| Compound | Symmetry | Case | Functional | Remark | Result |
|---|---|---|---|---|---|
| orthorhombic Hf0.5Zr0.5O2 sandwiched between two TiN(111) electrodes with 5.6 extra O/nm² | - | N atom (bonded to 1 Al at 2.04 Å and 5 Ti at 2.07 to 2.23 Å; bonded to the added Al; 1.0 Å into the electrode from the electrode's outer plane that the polarization points towards) at Al on Ti's site (in the electrode's outer plane that the polarization points towards) in a stack | LAK ΔSCF on r2SCAN geometries | atoms' shifts narrowly missed their lab check; one small model of the interface; the oxide has a head-to-head domain wall | core-level N 1s binding energy (from the Fermi level, calibrated to one measured line) 397.30 eV; core-level N 1s binding-energy shift (relative to the mean line inside the electrode without the defect) 0.40 eV |
| gaseous RuO2I2⁻ | - | doublet, anion of: diiododioxoruthenium | B2GP-PLYP-D3(BJ)//ωB97X-D3(BJ) | - | electronic energy of the quartet relative to the doublet 0.29 eV |
| the transition state in the aqueous oxidation of the Ge-H bond of GeH(GeH3)2-H (a cluster model of germanium) by ClO⁻ | - | 3 further explicit waters, etchant at 1 mol/L, one-step oxidation; at this point: Ge-O forms, H-O forms, Ge-H breaks and O-Cl breaks | ωB97M-V/SMD//B3LYP-D4 | - | Ge-H Wiberg bond order (bond to the leaving group) 0.65; intrinsic atomic orbital charge on the central Ge 0.16 e; intrinsic atomic orbital charge on the leaving H 0.06 e; Ge-O Wiberg bond order (forming bond) 0.13 |
| bare NiAl(110) | - | surface Ni atom (bonded to H, 6 Al and 4 Ni; 0.2 Å below the adsorbate-free surface's top heavy atom; one of 2 alike) beside reacted HI (split into I (on Al and Ni) and H (on Ni)), coverage 1.08 per nm² | r2SCAN+rVV10 | other products may be lower | bond length Ni-H 1.69 Å; shortest bond length Ni-Al 2.41 Å; longest bond length Ni-Al 2.53 Å; shortest bond length Ni-Ni 2.72 Å; longest bond length Ni-Ni 2.91 Å |
| Mo(110), with half a layer of O in threefold hollows (2×1) | - | surface Mo atom (bonded to 2 O and 10 Mo, and to F of the adsorbate; 1.1 Å below the adsorbate-free surface's top heavy atom) beside reacted SiF4 (split into F3Si (on O) and F (on Mo)), coverage 0.89 per nm² | r2SCAN+rVV10 | other products may be lower | shortest bond length Mo-O 2.03 Å; longest bond length Mo-O 2.06 Å; shortest bond length Mo-Mo 2.63 Å; longest bond length Mo-Mo 3.19 Å; bond length Mo-F (to the adsorbate) 2.40 Å |
| zinc-blende GeSi | - | P replacing Ge (P_Ge), ordered structure, +1 charge state, electron-phonon scattering neglected | HSE06 (partly with r2SCAN force constants) + T-matrix and Boltzmann transport | the same calculation in r2SCAN missed its lab check on dopants that give free carriers; the real, disordered material conducts heat much less well | threshold defect concentration (lowering the lattice thermal conductivity at 300 K by 10%) 2e+19 cm⁻³; threshold defect concentration (lowering the lattice thermal conductivity at 300 K by 50%) 3.2e+20 cm⁻³ |
| gaseous SiMe2(OSiMe3)⁻ | - | singlet, anion of: dimethyl(trimethylsiloxo)silicon | ωB97X-D3(BJ) | - | Si-C distance (center to ligand) 1.939 Å; Si-O distance (center to ligand) 1.767 Å; C-Si-C angle (at the central atom) 97 degrees; C-Si-O angle (at the central atom) 97 degrees |
| wurtzite-structure AlN with 33.3% of its cation sites occupied by In | - | film orientation (0001), 0% biaxial strain, single quasi-random Al32In16N48 supercell, mono-domain | r²SCAN | the same calculation in r2SCAN+rVV10 missed its lab check | piezoelectric constant d33,f of a clamped film (along its normal) 3.79 pm/V |
| normal Zn-O bond near the interface of a-Al2O3 on a-InGaZn4O7 | - | 0.1 Å into the amorphous InGaZn4O7 from interface 2, total charge 0, reaction: Zn-O + H2O → Zn-OH + H-O | r2SCAN+rVV10 + transition-state theory with a kT/h prefactor | one path at one site in one model; the bonds that change differ from those named; an end point may not be fully relaxed; more than one step, with one saddle converged; not checked against measurements | log10 of the zero-point-corrected forward rate per second (at 125 °C) -3.5; log10 of the zero-point-corrected forward rate per second (at 400 °C) 3.5 |
| decomposition of surface-bound AlH2Cl to surface-bound AlHCl and hydrogen adatom on Ir(111) | - | - | rev-vdW-DF2 | - | Al-H distance in the transition state (breaking bond) 2.83 Å; magnitude of the transition state's imaginary frequency (rigid slab) 92 cm-1; net Bader charge on the adsorbate in the transition state 1.09 e; zero-point correction to the forward barrier -0.07 eV |
| gaseous CH2SiMe3 | - | name: trimethylsilylmethyl radical | ωB97X-D3(BJ) | - | Hirshfeld charge on the CH2 group -0.10 e; Hirshfeld charge on the Si atom 0.38 e; Hirshfeld charge on each CH3 group -0.09 e; Hirshfeld spin population on the CH2 group 0.85; Hirshfeld spin population on the Si atom 0.09; Hirshfeld spin population on each CH3 group 0.01 |
| clean Si(100)-p(2×2) with buckled dimers | - | C atom (in C2H5S; bonded to 2 H, C and S) of reacted EtSH (split into C2H5S (on Si) and H (on Si)), 0.85 nm⁻² coverage | r2SCAN ΔSCF on r2SCAN+rVV10 geometries | its lab check passed, but had no case like this; other products may be lower | core-level C 1s binding energy (from the vacuum level of the adsorbate-free surface, calibrated to one measured line) 290.19 eV |
| amorphous In-Ga-Zn oxide (In:Ga:Zn = 4:1:1) | - | O atom (bonded to 2 In and 1 Ga at 1.85 to 2.25 Å), defect-free, quenched sample 3 | HSE06 on r2SCAN geometries | such values missed their lab check; a learned potential made the glass | quadrupole coupling C_Q of ¹⁷O 5.84 MHz |
| clean Rh(111) | - | C atom (bonded to 3 H and Si; one of 2 alike) of intact adsorbed SiMe2(NMe2)2, 1.01 nm⁻² coverage | PBEsol ΔSCF on r2SCAN+rVV10 geometries | not checked against measurements; the hole is probably overscreened in this small cell | core-level C 1s binding-energy shift (relative to C bonded to 3 H and Si in gaseous SiMe2(NMe2)2, after adding the adsorbate-free surface's work function) 0.04 eV |
| gas-phase dissociative electron attachment e⁻ + SbH2(NMe2) → SbH(NMe2)⁻ + H | - | - | ωB97M-V//ωB97X-D3(BJ) | not checked against measurements | thermochemical threshold energy at 0 K 1.49 eV |
| the gas-phase dissociation TiF2Cl2 → TiFCl2 + F | - | - | ωB97M-V//ωB97X-D3(BJ) | not checked against measurements | bond dissociation energy at 0 K 5.33 eV |
| product complex of the gas-phase ligand exchange ScCp3 + AlH3 → ScHCp2 + AlH2Cp | - | singlet spin state | ωB97X-D3(BJ) | - | Sc-C distance (bond that the reaction breaks) 4.14 Å; Sc-C Mayer bond order (bond that the reaction breaks) 0.00; Al-H distance (bond that the reaction breaks) 1.71 Å; Al-H Mayer bond order (bond that the reaction breaks) 0.54; Sc-H distance (bond that the reaction forms) 1.97 Å; Sc-H Mayer bond order (bond that the reaction forms) 0.41 |
| HF2⁻-mediated Si–O bond scission in the SiO2 model cluster Si(OH)3-OSi(OH)3 in water | - | 3 added explicit waters, c(etchant) = 1 mol/L, along the associative path | ωB97M-V/C-PCM//B3LYP-D4 | this method missed its lab check | Gibbs energy of the reactant complex relative to the separated reactants (25 °C) -9.8 kJ/mol; Gibbs energy of the first transition state relative to the separated reactants (Si-F forms and H transfer, 25 °C) 39.6 kJ/mol; Gibbs energy of the first intermediate relative to the separated reactants (adduct, 25 °C) 19.5 kJ/mol; Gibbs energy of the second transition state relative to the separated reactants (H transfer, 25 °C) 25.5 kJ/mol; Gibbs energy of the second intermediate relative to the separated reactants (adduct, 25 °C) 23.3 kJ/mol; Gibbs energy of the third transition state relative to the separated reactants (Si-O breaks, 25 °C) 30.0 kJ/mol |
| F + Cd system (two neutral atoms in free space) | - | energies in the center-of-mass system, collision at zero impact parameter, lowest state found | scalar-relativistic PBE0 | not checked against measurements | distance of closest approach (at 1 eV) 1.554 Å; distance of closest approach (at 3 eV) 1.486 Å; distance of closest approach (at 10 eV) 1.346 Å; distance of closest approach (at 30 eV) 1.161 Å; distance of closest approach (at 100 eV) 0.912 Å; distance of closest approach (at 300 eV) 0.686 Å |
| Hf | P63/mmc, hexagonal | 1/3[-12-10](10-10) slip | r²SCAN | - | slip vector length 3.198 Å |
| the reaction Al(CH3CH(CH2)CH3)(acac)* → Al(acac)* + CH3CH(CH2)CH3* on Al-terminated RuAl(100) | - | acac: acetylacetonate | r2SCAN+rVV10//rev-vdW-DF2 | this method puts whole depositions too far uphill | reaction energy (each species adsorbed separately) 1.21 eV |
| gas-phase reaction Nb(OEt)5 + HF → NbF(OEt)4 + EtOH | - | - | ωB97M-V//PBE0-D3(BJ) | not checked against measurements | reaction enthalpy at 298 K -44.3 kJ/mol; Gibbs energy of reaction at 298 K and 1 bar -58 kJ/mol; Gibbs energy of reaction at 500 K and 1 bar -68 kJ/mol; Gibbs energy of reaction at 700 K and 1 bar -78 kJ/mol |
| clean Cu(111) | - | Cl atom (bonded to 3 Cu of the surface) of reacted Si2Cl6 (split into Cl5Si2 (on Cu) and Cl (on Cu)), 1.14 nm⁻² coverage | PBEsol ΔSCF on r2SCAN+rVV10 geometries | not checked against measurements; other products may be lower | core-level Cl 2p3/2 binding-energy shift (relative to Cl bonded to Si in gaseous Si2Cl6, after adding the adsorbate-free surface's work function) -3.14 eV |
| amorphous SiO2 with a surface OH density of 4.1 nm⁻² | - | C atom (in C2H8N, which has no bond to the surface; bonded to 3 H and N; one of 2 alike) of reacted HNMe2 (turned into C2H8N (with H from the slab, with no bond to the surface)), 0.69 nm⁻² coverage | PBEsol ΔSCF on r2SCAN+rVV10 geometries | not checked against measurements; one small patch, and a learned potential made the glass; the surface is metastable, as it has a lower form; other products may be lower | core-level C 1s binding-energy shift (relative to C bonded to 3 H and N in gaseous HNMe2) 0.72 eV |
| O on an outer site of N in free-standing monolayer WSi2N4 | - | - | r2SCAN+rVV10 | - | most stable charge with Fermi level in mid gap 1 e |
| β-Si3N4(0001) with 6.0 NH2 and 6.0 NH per nm² | - | etch step (*N)2(*NH)Hf(NH2) + HF(g) + H2O(g) → (*N)2(*NH)HfF + H2O(g) + NH3(g) (HF replacing NH2, with H2O as the proton's relay; Hf in place of the reacting Si atom; the site also has a dative bond to *NH), 1.50 nm² cell | r2SCAN+rVV10 | - | highest occupied level of the slab (before the step, relative to vacuum) -4.28 eV; lowest unoccupied level of the slab (before the step, relative to vacuum) -0.64 eV; highest occupied level of the slab (after the step, with any gaseous product gone, relative to vacuum) -4.53 eV; lowest unoccupied level of the slab (after the step, with any gaseous product gone, relative to vacuum) -0.72 eV |
| amorphous In-Zn oxide (In:Zn = 1:3) | - | In atom (with a share of the trapped electrons; neighbours O at 2.14, 2.19 and 2.20 Å; nearest metal Zn at 2.86 Å; 1.7 Å from the defect) at an O vacancy (charge 0; the missing O was bonded to 1 In and 3 Zn; nearest metals In at 1.7 Å, Zn at 1.8 Å, Zn at 1.9 Å, Zn at 2.3 Å and Zn at 3.4 Å) | r²SCAN | a learned potential made the glass | gain of s electrons in the atom's sphere (relative to the same atom without the defect) 0.15 |
| LaRuSi | P4/nmm, tetragonal | crystal structure from r2SCAN | GGA-PBEsol | - | product ρλ of resistivity and mean free path (constant mean free path, along a) 17.7 ×10⁻¹⁶ Ω m²; product ρλ of resistivity and mean free path (constant mean free path, along c) 12.3 ×10⁻¹⁶ Ω m²; product ρλ of resistivity and mean free path (constant mean free path, from the conductivity's mean over directions) 15.4 ×10⁻¹⁶ Ω m² |
| O-deficient, Fe-doped monoclinic ZrO2 (P21/c), 12.5% of cation sites holding Fe and 3.12% of O sites empty for charge neutrality | - | cell and ions relaxed to zero stress, single Zr28Fe4O62 SQS cell | DFT-LDA | not checked against measurements | shortest edge of the pseudocubic cell 5.049 Å; middle edge of the pseudocubic cell 5.159 Å; longest edge of the pseudocubic cell 5.207 Å |
| TiO2:Sn (rutile, 1 Sn_Ti in 8 f.u.) | - | (101)-oriented film, in-plane lattice parameters fixed to those of SnO2, space group P1 | r2SCAN+rVV10 | not checked against measurements; for one orientation of the dopants | share of O in the valence band edge 0.97; share of Ti in the conduction band edge 0.96 |
| the intermediate in the aqueous cleavage of the Si-C bond of Si(CH3)3-CH3 (a cluster model of a low-k organosilicate) by HF | - | 3 further explicit waters, etchant at 1 mol/L, direct path with no adduct; at this point: with the bond whole | B3LYP-D4/C-PCM | - | Si-C distance (bond to the leaving group) 2.499 Å |
| RuO4 adsorbed on the amorphous HfO2 surface carrying 6.7 OH per square nanometre | - | adsorbed as the whole molecule, 0.84 per square nanometre | HSE06-D3//r2SCAN+rVV10 | not checked against measurements; the gap nearly closes, so it's sensitive to the cell and method; one small patch, and a learned potential made the glass | adsorption energy (negative if bound) -0.76 eV |